Simulation summary

Crystal, Space group, Case, Theory, Remark, Result
polar Pca2₁ phase of Hf0.5Zr0.5O2 with 6.25 cat.% Ce, -, "(111) thin film, in-plane biaxial strain +2%, one Hf15Zr15Ce2O64 quasirandom supercell, homogeneous ferroelectric switching with the path passing through the tetragonal polymorph", r2SCAN+rVV10, this method missed its lab check; the tetragonal structure is distorted; real films switch at far lower fields, "Ec,int from the path's maximum slope, forward direction 9.8 MV/cm; intrinsic switching field from the maximum slope of the energy path, backward 9.2 MV/cm"
Mg/Hf co-substituted wurtzite GaN with cation-site fractions of 16.7% Mg and 16.7% Hf, -, "unstressed, disorder represented by a single Ga32Mg8Hf8N48 quasirandom cell", LDA, the same calculation in HSE06 missed its lab check, theoretical band gap (counting any defect levels) 1.81 eV
bimolecular gas-phase exchange TiI4 + Al(CH3)2Cl → TiClI3 + Al(CH3)2I, -, -, collision-limit rate theory on r2SCAN-D4//ωB97X-D3(BJ), "not checked against measurements; no saddle was found, and the real rate may be far lower", log10 of an upper limit on the rate constant (cm³ molecule⁻¹ s⁻¹) at 100 °C in the high-pressure limit -9.7; log10 of an upper limit on the rate constant (cm³ molecule⁻¹ s⁻¹) at 200 °C in the high-pressure limit -9.7; log10 of an upper limit on the rate constant (cm³ molecule⁻¹ s⁻¹) at 300 °C in the high-pressure limit -9.6; log10 of an upper limit on the rate constant (cm³ molecule⁻¹ s⁻¹) at 400 °C in the high-pressure limit -9.6
gaseous Si(NH2), -, name: amidosilicon, B2GP-PLYP-D3(BJ)//ωB97X-D3(BJ), not checked against measurements, vertical ionization potential 6.86 eV; adiabatic ionization energy (AIE) 6.79 eV
gas-phase dissociative ionization e⁻ + PH2(NEtMe) → PH(NEtMe) + H⁺ + 2 e⁻, -, -, CCSD(T)//ωB97X-D3(BJ), not checked against measurements, thermodynamic energy threshold E_thr at 0 K 16.73 eV
an isolated pair of neutral Co and Sb atoms, -, "lowest electronic state found, positive if the Sb end is positive", scalar-relativistic r2SCAN, -, dipole moment at R = 2.2 Å -2.80 D
Cu(100) whose terrace holds 1.0 Br atoms per nm², -, "etch step *CuBr + *Br → CuBr2(g) (the Cu is an adatom, and takes Br from the terrace), 1.01 nm² supercell", transition-state theory on rev-vdW-DF2//r2SCAN+rVV10, not checked against measurements; a higher saddle may lie on the way; the products lie above the transition state, log10 of the first-order rate constant k (s⁻¹) for crossing the barrier at 25 °C 9.8; log10 of the first-order rate constant k (s⁻¹) for crossing the barrier at 250 °C 10.9; log10 of the first-order rate constant k (s⁻¹) for crossing the barrier at 600 °C 11.5
cubic Fe, "Im-3m, cubic", "Si_Fe at the 1/2⟨111⟩ edge dislocation, b = 1/2⟨111⟩, line direction ⟨112⟩, slip plane (110), defect spacing of 7.0 Å along the line", r2SCAN on RPBE geometries, "this method missed its lab check; functionals differ widely in iron; may be wrong, to judge by measurements", "defect–dislocation interaction energy, with attraction counted as positive 0.29 eV"
freestanding rutile-type SnO2 (P42/mnm) nanosheet with (100) faces and a thickness of 6 cation layers, -, "(2×1) surface cell, 2 × (O → NH) substitution per face per 30 Å²", LDA on r2SCAN+rVV10 geometries, not checked against measurements; sensitive to the arrangement of H, absolute difference in E_vac between the top and bottom surfaces 0.99 eV
tetragonal Ta2Si, "I4/mcm, tetragonal", native Si interstitial, r2SCAN + dilute-defect thermodynamics, not checked against measurements; a host atom left its site as it relaxed, "effective energy of formation of the defect at low temperature, stoichiometric crystal 5.40 eV"
wurtzite AlN, "P63mc, hexagonal", "native N interstitial, charge -2, spin 1/2, about Cs symmetry, nucleus: Al with 4 N at 1.77 to 1.90 Å, 3.1 Å from the atom with the most spin", HSE06, this charge is never the stable one; the isotropic part lacks core polarization, principal ²⁷Al hyperfine coupling of smallest magnitude -9.85 MHz; intermediate-magnitude principal value of the ²⁷Al hyperfine tensor -12.7 MHz; ²⁷Al principal hyperfine constant Aii (largest in magnitude) -14.0 MHz
one N atom replacing one O atom in amorphous In-Ga oxide (In:Ga atomic ratio 1:5), -, "in place of an O atom that had three Ga neighbors at 1.80, 1.85 and 1.95 Å, Fermi level at the bottom of the conduction band, with 1/2 N2 and 1/2 O2 as references", DD-PBE0, "a learned potential made the glass; not checked against measurements, and a related check on crystals missed; one site in one model", E_f (q = +1) 7.34 eV; E_f (q = -1) 3.51 eV
cubic WN, "Pm-3m, cubic", "Cu on the W site, chemical-potential range limited by precipitation of the pure elements or by vacancies forming spontaneously, without other compounds as competing phases", PBEsol on r2SCAN geometries, not checked against measurements, "solution energy of Cu under W-rich conditions, relative to bulk Cu 3.21 eV; solution energy of Cu under N-rich conditions, relative to bulk Cu 2.12 eV"
tetragonal Sc2Au2Sn, "P4/mbm, tetragonal", r2SCAN-relaxed structure, HSE06, -, G/A (ballistic) across (001) 0.627 ×10¹⁵ S/m²; G/A (ballistic) across (100) 0.209 ×10¹⁵ S/m²; G/A (ballistic) across (110) 0.204 ×10¹⁵ S/m²; G/A (ballistic) across (101) 0.589 ×10¹⁵ S/m²; G/A (ballistic) across (111) 0.558 ×10¹⁵ S/m²
neutral Te atom interacting with a neutral Hf atom in vacuum, -, "lowest-energy electronic solution found, head-on encounter, energy as ECM", scalar-relativistic PBE0, "not checked against measurements; lacks spin-orbit coupling, which matters here", distance of closest approach r0 at E = 1 eV 1.978 Å; distance of closest approach r0 at E = 3 eV 1.915 Å; distance of closest approach r0 at E = 10 eV 1.770 Å; distance of closest approach r0 at E = 30 eV 1.552 Å; distance of closest approach r0 at E = 100 eV 1.255 Å
"Si(100)-2×1:H, with a single H on every dimer atom", -, "tricarbonyl(1,3-cyclohexadiene)ruthenium adsorbed, lateral cell area 1.18 nm², under 10 Pa of gas", transition-state theory on r2SCAN+rVV10, not checked against measurements, "log10 of the fractional coverage of physisorbed or chemisorbed intact molecules in equilibrium with the gas at 250 °C, not counting reactions -10.0"
amorphous HfO2 with 6.7×10¹⁴ OH/cm², -, "H2O adsorbed on a full inhibitor layer of ethanol (bound by EtOH + OH* → C2H5O* + H2O; 5.9 per nm²), surface cell area 1.19 nm²", transition-state theory on optB88-vdW//r2SCAN+rVV10, r2SCAN+rVV10 missed its lab check on layers' densities and losses; one patch of a glass that a learned potential made; the reference surface relaxed to a lower form, "molecular desorption activation energy from the local Arrhenius slope at 250 °C 0.96 eV; 150 °C rate constant for desorption as the intact molecule, as log10(k/s⁻¹) 5.1; 250 °C rate constant for desorption as the intact molecule, as log10(k/s⁻¹) 7.3; 350 °C rate constant for desorption as the intact molecule, as log10(k/s⁻¹) 8.8; 450 °C rate constant for desorption as the intact molecule, as log10(k/s⁻¹) 9.8"
gas-phase reaction HfCpCl3 + cyclo[NHSiH2NHSiH2] → Hf(NHSiH2NHSiH2(cyclo[CHCHCHCHCH]))Cl3, -, second reactant: a molecular model of a silazane ring of two Si; surface modeled: silicon nitride, r2SCAN-D4//ωB97X-D3(BJ), "not checked against measurements; another of the model's groups binds in the highest saddle, which may lie too low; a structure keeps a stray imaginary mode", 298 K activation enthalpy for the singlet channel measured from the separated-reactant asymptote 68.6 kJ/mol
amorphous SiO2 with 4.1×10¹⁴ OH/cm², -, "reaction O-H* + SiH4 → O-SiH3* + H2, surface cell area 1.45 nm²", r2SCAN+rVV10, this method missed its lab check on barriers; one patch of a glass that a learned potential made; the slab has a lower form, reaction barrier from the adsorbed state 1.50 eV; ETS − E(separated reactants) 1.17 eV
"second transition state in the aqueous cleavage of the Sn-O bond of Sn(OH)3-OGa(OH)2(H2O) (a cluster model of an oxide of In, Ga, Zn or Sn, such as IGZO or ITO) by oxalic acid", -, "3 further explicit waters, etchant at 1 mol/L, a path on which the metal first binds the new group; at this point: Sn-O forms", ωB97M-V/SMD//B3LYP-D4, -, Wiberg bond index (WBI) for the Sn-O bond to the departing group 0.46; IAO partial charge of the central Sn 2.00 e; intrinsic atomic orbital (IAO) charge of the departing oxygen -0.84 e; Wiberg bond order of the Sn–O bond being formed 0.04
the gas-phase dissociative ionization e⁻ + NiPr → iPr⁺ + N + 2 e⁻, -, parent molecule: isopropylnitrene, B2GP-PLYP-D3(BJ)//ωB97X-D3(BJ), not checked against measurements, thermodynamic energy threshold E_thr at 0 K 10.33 eV
α-Al2O3, R-3c, "interstitial Cu, charge +2, spin 1/2, about Ci symmetry, nucleus: Al with 6 O at 1.82 to 2.08 Å, 2.84 Å from the atom with the most spin, mean of 2 alike", PBEsol on HSE06 geometries, -, ²⁷Al CQ -2.71 MHz; Voronoi spin population of the atom 0.000 electrons
the gas-phase dissociative ionization e⁻ + WH2Cl → WHCl + H⁺ + 2 e⁻, -, -, CCSD(T)//ωB97X-D3(BJ), not checked against measurements, thermodynamic energy threshold E_thr at 0 K 16.53 eV
unimolecular gas-phase decomposition of CrO2Cl(NH2) to CrO2Cl + NH2, -, -, PBE0-D3(BJ)//ωB97X-D3(BJ), not checked against measurements; the double hybrid and the other functionals disagree, energy required to break the bond at T = 0 K 2.80 eV
C54-TiSi2, -, "F interstitial migration, path: the lowest for long-range travel along one line", r2SCAN, a rival form or path lies close; not checked against measurements, "activation volume for migration (positive when the barrier increases with pressure) 0.2 Å^3; ∂Em/∂ε_biax in the (001) plane, tensile strain positive 21 meV/%; strain coefficient of the migration energy under uniaxial tension along [100] 41 meV/%"
one F atom replacing one O atom in amorphous In-Ga-Zn oxide (In:Ga:Zn atomic ratio 5:1:3), -, "O site originally coordinated by Ga (1.79 Å), Zn (1.88 Å) and In (2.10 Å), EF at the CBM, referenced to ½F2 and ½O2", HSE06, a learned potential made the glass; not checked against measurements; one site in one model, E_f (q = +1) -1.30 eV
ThSi2-type BaGe2, I41/amd, r2SCAN structure, r2SCAN + Boltzmann transport with a constant mean free path, not checked against measurements, "orbital magnetoresistance with the field perpendicular to the current (three-axis average, field × mean free path = 100 T nm) 3.4 %; orbital magnetoresistance with the field perpendicular to the current (three-axis average, field × mean free path = 1000 T nm) 76 %; longitudinal orbital MR ratio [ρ(B) − ρ(0)]/ρ(0) at Bℓ = 100 T nm, three-axis mean 1.8 %; longitudinal orbital MR ratio [ρ(B) − ρ(0)]/ρ(0) at Bℓ = 1000 T nm, three-axis mean 27 %"
monolayer SnS in the SnS-type structure, -, initially polar structure relaxed at +4% armchair strain and fixed zigzag cell length, HSE06 on r2SCAN+rVV10 geometries, not checked against measurements, in-plane 2D polarization 384 pC/m; effective charge from the dipole moment per metal atom divided by its polar displacement 4.1 e
B2 MgAu, "Pm-3m, cubic", r2SCAN-relaxed structure, r2SCAN, -, G/A (ballistic) across (001) 0.818 ×10¹⁵ S/m²; G/A (ballistic) across (110) 0.852 ×10¹⁵ S/m²; G/A (ballistic) across (111) 0.897 ×10¹⁵ S/m²
unimolecular decomposition of WSF3(g) to WF3(g) and S(g), -, -, ωB97M-V//ωB97X-D3(BJ), not checked against measurements; a ground state's spin is unsure, energy required to break the bond at T = 0 K 4.83 eV
CN(ads) layer on hex-MoSi2(10-11) (Si-term.), -, supercell area of 1.07 nm², optB88-vdW//rev-vdW-DF2, "not checked against measurements; the surface itself rearranges; at best metastable in rev-vdW-DF2; may be far too high, as forms that rebuild the surface were set aside", "integral formation energy per adsorbate at 13.1 nm⁻² coverage, vs. CH4(g), NH3(g) and H2(g) 2.49 eV; integral formation energy per adsorbate at 15.0 nm⁻² coverage, vs. CH4(g), NH3(g) and H2(g) 2.90 eV"
gas-phase dissociative ionization e⁻ + MoCpH2 → MoH2 + Cp⁺ + 2 e⁻, -, -, CCSD(T)//ωB97X-D3(BJ), not checked against measurements, thermodynamic energy threshold E_thr at 0 K 11.99 eV